Computed values

1. samarium oxide in C2/m: r²SCAN enthalpy of formation -3.7 eV atom⁻¹ [experiment: formation enthalpy -437.9 kcal/mol (monoclinic, 298 K)]
2. Ba2P in Pnnm: r2SCAN+rVV10 enthalpy of formation -1.0 eV atom⁻¹
3. Cu2YCeO2Se2 in P4mm: r²SCAN enthalpy of formation -2.2 eV atom⁻¹
4. In3Pd2Ba4 in C2/m: r²SCAN enthalpy of formation -0.6 eV atom⁻¹
5. cubic Laves phase Pt2Tm: PBE0 enthalpy of formation -1.2 eV atom⁻¹
6. NiTaBaS3 in P21/m: r²SCAN enthalpy of formation -1.4 eV atom⁻¹
7. Sr6Bi2P in P21/c: r2SCAN+rVV10 enthalpy of formation -1.0 eV atom⁻¹
8. NbI3 in C2/c: r2SCAN+rVV10 enthalpy of formation -0.6 eV atom⁻¹
9. Zr3Y in P-6m2: r²SCAN enthalpy of formation 0.1 eV atom⁻¹
10. Ba4GeO in C2/c: r²SCAN enthalpy of formation -1.2 eV atom⁻¹
11. ThTm2Dy3Tb6 in C2/m: r²SCAN enthalpy of formation 0.0 eV atom⁻¹
12. Heusler Mn2VAl in Fm-3m: r2SCAN0 enthalpy of formation -0.4 eV atom⁻¹
13. C15 V2Zr: r2SCANh enthalpy of formation 0.0 eV atom⁻¹
14. Mo3Sb7 in Im-3m: vdW-DF-cx enthalpy of formation 0.0 eV atom⁻¹
15. FeCoCa3O6 in R-3c: r2SCAN+U enthalpy of formation -2.5 eV atom⁻¹
16. A15 SnV3 in Pm-3n: PBE0 enthalpy of formation -0.5 eV atom⁻¹ [experiment: formation enthalpy -66.9 kJ/mol (cubic, 298 K)]